## Te2P2O9 (Cc, #9), +0.5% [100] uniaxial strain
DFT-PBEsol results
maximum distance from O to its first-shell neighbors: 1.920 Å
average transverse strain: -0.135 %